formula; space group; system; method; remark; result
Hf2Zr3S7Se3; Cm; sheet, 1 layer; MS0; -; ionization potential (IP) 6.22 eV
D019 WIr₃; P6₃/mmc, hexagonal; Zr_W, 1 in 6; r2SCAN+rVV10; -; substitution energy -1.95 eV
(100) tetragonal YTiNbIr₂ surface; I4̄m2, tetragonal; 6.5 Å film; DFT-PBEsol; -; work function Φ 4.15 eV
CaAuAs; -; film with its surfaces parallel to the (112̄0) planes, about 11 Å thick (on the ordered crystal's own axes), with Bi for the outermost As; DFT-PBEsol; -; density of states N(E) averaged over approximately EF ± 0.2 eV 0.292 states/eV per atom
monoclinic Y₄SnTe₄; C2/m, monoclinic; -; HSEsol; -; density of states N(E) averaged over approximately EF ± 0.4 eV 0.085 states/eV per atom
orthorhombic K₄H₃Cl; Cmmm, orthorhombic; V_K (q = 0) (next to 1 Cl and 5 H), 48-atom cell; HLE17; -; "total spin moment per cell 1 μ_B; largest local magnetic moment (spin contribution) 0.077 μ_B"
SnGe4S2Te3; R3m; -; DFT (LDA); -; calculated lowest direct band-gap energy E_dir 0.657 eV
trigonal Ba₃Pb₂Nb₄O₁₅; P3m1, trigonal; -; hybrid DFT (HSE06); -; calculated band gap 4.19 eV
monoclinic AgGe₂P₃; Cc, monoclinic; -; DFT-PBEsol; -; formation energy per atom 0.00 eV/atom
monoclinic Ag₂CuAl; P2/m, monoclinic; Cᵢ (q = 0), 32-atom cell, from the pure elements; hybrid DFT (HSE06); doubtful: it includes the strain energy of another functional's geometry; E_form 2.78 eV
tetragonal CaFeIrP₂; I4̄m2, tetragonal; V_Ir (q = 0), 25-atom cell, from the pure elements; DFT (r2SCAN); -; E_form 1.03 eV
orthorhombic FrGaP; Immm, orthorhombic; V_Fr (q = 0), 30-atom cell; BEEF-vdW; -; density of states N(E) averaged over approximately EF ± 0.4 eV 0.227 states/eV per atom
(010) orthorhombic Cd₂SnO₄ surface; Pbam, orthorhombic; 9.9 Å film; hybrid DFT (HSE06); -; calculated lowest direct band-gap energy E_dir 2.131 eV
Co2ZrSi2; I4/mmm; -; SCAN; -; density of states N(E) averaged over approximately EF ± 0.4 eV 0.469 states/eV per atom
CaLa3Fe4O12; Pm; neutral O vacancy (site 1 of 8), 40-atom cell, from the pure elements; DFT (r2SCAN); -; E_form 3.53 eV
U4SbPN4; Cmmm; -; DFT-PBEsol; -; "crystal density 11.55 g/cm3; ⟨dNN⟩ 2.413 Å; unit-cell edge length a 5.321 Å; b-axis lattice constant 11.79 Å; unit-cell parameter c 5.320 Å; avg. distance from Sb to its 22 NNs 3.492 Å"
hexagonal MnFe₅; P6/mmm, hexagonal; -; PET-OMat-S (machine-learned potential); -; "C44 64.79 GPa; Γ-point frequency of the computational cell's topmost phonon branch 294.1 cm^-1; Poisson's ratio (Voigt–Reuss–Hill average) 0.141; polycrystalline longitudinal sound velocity 4.873 km/s; transverse sound velocity vt of the polycrystalline aggregate 3.150 km/s; Debye characteristic temperature from elastic data 466.0 K"
monoclinic Zn₂SnSeS₃; Cm, monoclinic; -; hybrid DFT (HSE06); -; formation energy per atom -0.67 eV/atom
MgCd5Te6; Cm; (010) surface, 20.6 Å film; r2SCAN+D3(BJ)-ATM; -; surface energy per unit area 0.36 J m-2
(010) monoclinic Cs₂In₂As₂O surface; C2/m, monoclinic; 6.5 Å film; DFT (r2SCAN); -; surface energy per unit area 0.48 J m-2
hexagonal Ti₂Mn₃Si; P6₃/mmc, hexagonal; -; DFT (r2SCAN); -; volume per atom 12.5 Å^3/atom
(112̄0) rhombohedral Ba₂PtCu surface; R3m, rhombohedral; 4.4 Å film; r2SCAN+SOC; doubtful: it includes the strain energy of another functional's geometry; surface energy per unit area 0.55 J m-2
monoclinic Cs₂TeO₂F₄; C2/m, monoclinic; -; r2SCAN+D4; doubtful; hole effective mass (harmonic mean over directions) 4.445 m_e
Mg2Cd4Se3Te3; Cm; neutral Cd vacancy (site 1 of 4), 36-atom cell, from the pure elements; PET-OMAD-S (machine-learned potential); -; E_form 2.43 eV